DFT results

DFT-r2SCAN predicts that Ti3VGa2N2 [P3m1] has a mean Bader basin volume (Ti) of 9.6 Å³, a mean Bader basin volume (V) of 10.0 Å³, a mean Bader basin volume (Ga) of 20.0 Å³ and a mean Bader basin volume (N) of 10.9 Å³.